Simulation summary

NaFe2OF5 (Imm2) | the learned potential PET-OMATPES, at its own relaxed structure and not DFT's | volume in a learned potential, at its own relaxed structure 12.49 Å³ per atom | formation energy in a learned potential, at its own relaxed structures -2.439 eV per atom | energy above rivals in a learned potential, at its own relaxed structures 62 meV per atom
SrMgTiO4 (Pnma) | the learned potential PET-MAD, at its own relaxed structure and not DFT's | volume in a learned potential, at its own relaxed structure 14.34 Å³ per atom | formation energy in a learned potential, at its own relaxed structures -3.213 eV per atom | energy above rivals in a learned potential, at its own relaxed structures 122 meV per atom
V4WO13 (Pmm2) | the learned potential PET-OMATPES, at its own relaxed structure and not DFT's | volume in a learned potential, at its own relaxed structure 12.72 Å³ per atom | formation energy in a learned potential, at its own relaxed structures -2.344 eV per atom | energy above rivals in a learned potential, at its own relaxed structures 13 meV per atom
tetragonal barium chromium protactinium oxide Ba2CrPaO6 (#123) | the learned potential PET-OMATPES, at its own relaxed structure and not DFT's | volume in a learned potential, at its own relaxed structure 15.08 Å³ per atom | formation energy in a learned potential, at its own relaxed structures -3.266 eV per atom | energy above rivals in a learned potential, at its own relaxed structures 74 meV per atom
orthorhombic barium lanthanum manganese silicide Ba5La2MnSi2 (#38) | the learned potential PET-OMat, at its own relaxed structure and not DFT's | volume in a learned potential, at its own relaxed structure 42.39 Å³ per atom | formation energy in a learned potential, at its own relaxed structures -0.250 eV per atom | energy above rivals in a learned potential, at its own relaxed structures 48 meV per atom
hexagonal barium cadmium fluoride BaCd2F6 (#193) | the learned potential PET-MAD, at its own relaxed structure and not DFT's | volume in a learned potential, at its own relaxed structure 18.35 Å³ per atom | formation energy in a learned potential, at its own relaxed structures -3.007 eV per atom | energy above rivals in a learned potential, at its own relaxed structures 73 meV per atom
rhombohedral La6Sb2O7F4 (#160) | the learned potential PET-MAD, at its own relaxed structure and not DFT's | volume in a learned potential, at its own relaxed structure 18.44 Å³ per atom | formation energy in a learned potential, at its own relaxed structures -3.560 eV per atom | energy above rivals in a learned potential, at its own relaxed structures 52 meV per atom
cubic lithium nickel aluminum silicide LiNiAlSi (#216) | the learned potential PET-OMATPES, at its own relaxed structure and not DFT's | volume in a learned potential, at its own relaxed structure 11.64 Å³ per atom | formation energy in a learned potential, at its own relaxed structures -0.386 eV per atom | energy above rivals in a learned potential, at its own relaxed structures 91 meV per atom
tetragonal barium copper antimonide BaCuSb2 (#129) | the learned potential PET-MAD, at its own relaxed structure and not DFT's | volume in a learned potential, at its own relaxed structure 28.88 Å³ per atom | formation energy in a learned potential, at its own relaxed structures -0.639 eV per atom | energy above rivals in a learned potential, at its own relaxed structures 45 meV per atom
cubic Ca6Ni8Zn15 intermetallic (#225) | the learned potential PET-OMATPES, at its own relaxed structure and not DFT's | volume in a learned potential, at its own relaxed structure 16.22 Å³ per atom | formation energy in a learned potential, at its own relaxed structures -0.253 eV per atom | energy above rivals in a learned potential, at its own relaxed structures 54 meV per atom
UAu4Al5 (I-4m2) | the learned potential PET-OMATPES, at its own relaxed structure and not DFT's | volume in a learned potential, at its own relaxed structure 20.38 Å³ per atom | formation energy in a learned potential, at its own relaxed structures -0.364 eV per atom | energy above rivals in a learned potential, at its own relaxed structures 141 meV per atom
trigonal Th2NCl2 (#164) | the learned potential PET-MAD, at its own relaxed structure and not DFT's | volume in a learned potential, at its own relaxed structure 23.39 Å³ per atom | formation energy in a learned potential, at its own relaxed structures -2.025 eV per atom | energy above rivals in a learned potential, at its own relaxed structures 91 meV per atom